Simulation summary

We ran r²SCAN on TaVB2 in Cmcm and found that its bulk modulus B0 is 294 GPa. We ran r2SCAN+rVV10 on SrAgSF in #129 and found that its bulk modulus B0 is 68 GPa. We ran r²SCAN on PdThSe2 in #14 and found that its bulk modulus B0 is 81 GPa. We ran r2SCAN+rVV10 on vanadium arsenide in #194 and found that its bulk modulus B0 is 113 GPa. We ran r²SCAN on MnN in I4/mmm and found that its bulk modulus B0 is 127 GPa. When Mn3Al3Ge in P4/nmm is calculated with r²SCAN, the bulk modulus B0 is 92 GPa. When Y2NiHfO6 in #14 is calculated with r2SCAN+U, the bulk modulus B0 is 174 GPa. We ran r2SCAN+D4 on SiTeS in #14 and found that its bulk modulus B0 is 13 GPa.